DFT results

| Crystal | Symmetry | System | Method | Remark | Result |
|---|---|---|---|---|---|
| Ag2TeI6 | R-3 | - | PBEsol+D3 | - | ΔHf -0.57 eV atom⁻¹ |
| orthorhombic Mn5Co6Si | Immm | (001) surface, film thickness 5.9 Å | PBEsol+DMFT | - | long-time d-shell moment in the paramagnet (maximum over sites) 3.639 μ_B; instantaneous d-shell moment (maximum over sites) 3.779 μ_B |
| tetragonal ordered Mg0.5Cd0.5Te | I-42d | - | SCAN+rVV10 | doubtful: it includes the strain energy of another functional's geometry | ΔHf -0.70 eV atom⁻¹ |
| tetragonal HfCo4Ga3 | P4/mmm | - | PBEsol+DMFT | - | long-time d-shell moment in the paramagnet (maximum over sites) 0.227 μ_B; instantaneous d-shell moment (maximum over sites) 1.396 μ_B; mass enhancement m*/m 1.451 |
| monoclinic In4AlP2As3 | Cm | - | HSE | - | a-axis lattice constant 21.79 angstrom; b 4.199 angstrom; c-axis lattice parameter 5.932 angstrom; mass per unit volume 4.913 g/cm³; average distance from each atom to its closest neighbor 2.517 angstrom; angle between the a and c axes of the conventional cell 105.7 degrees |
| tetragonal SrCu2As2 | P4/nmm | (100) surface, film thickness 8.5 Å | GGA-PBEsol | - | specific surface energy 0.86 J/m2 |
| monoclinic K2MoCl4Br2 | C2/m | - | PET-OMat-S (machine-learned potential) | - | V/N 30.4 Å³ per atom |
| monoclinic TiSnTaS6 | Cm | neutral interstitial sulfur, relative to the pure elements, supercell of 27 atoms | HSE06+D3(BJ) | doubtful: it includes the strain energy of another functional's geometry | E_form 1.29 eV |
| orthorhombic Mg2MnGaN4 | Pmn2_1 | - | r²SCAN | - | magnetic moment per atom 0.25 μB/atom |
| monoclinic ordered GaSe0.75S0.25 | Cm | - | rev-vdW-DF2 | - | ΔHf -0.60 eV atom⁻¹ |
| tetragonal TaRuCo2 | I4/mmm | - | HSE | - | DOS near EF (about ±0.4 eV) 0.560 states/eV per atom |
| Cu2SnS2Se | Cmc21 | - | PET-OMAD-S (machine-learned potential) | - | incompressibility 70 GPa |
| monoclinic TiVO4 | C2/m | - | r²SCAN | doubtful | directional harmonic mean hole mass ⟨1/mh*⟩⁻¹ 4.117 m₀ |
| Y6Sb5Se | C2/m | Si substituting for Sb (site 2 of 3), 1 in 15 | GGA-PBEsol | - | DOS near EF (about ±0.4 eV) 0.194 states/eV per atom |
| Ru6Pt | R-3m | (0001) surface, 15.4 Å film | r²SCAN | - | DOS near EF (about ±0.2 eV) 1.075 states/eV per atom |
| trigonal PdPt2NiGe2 | P3m1 | (11-20) surface, film thickness 6.0 Å | r²SCAN | - | workfunction 4.84 eV |